When W2CSi (Pmn21, No. 31) is calculated with HSEsol+SOC, the density of states within about 0.2 eV of the Fermi level is 0.356 states/eV per atom.
We ran AM05 on TaV2W3C3 (P3m1, No. 156) and found that its density of states within about 0.2 eV of the Fermi level is 0.402 states/eV per atom.